Simulation summary

r2SCAN run on monoclinic hafnia, Re on the Hf site (Re_Hf), most stable configuration of each charge state (remark: the supercell may bias an open shell's anisotropy; not checked against measurements) finished: biaxial strain coefficient of the formation energy ((001) plane, tensile strain positive) in charge state -1, Fermi energy at the valence-band maximum = 6 meV/%, formation energy change per unit tensile strain under [100] uniaxial stress, q = -1, EF at the valence band maximum = -64 meV/%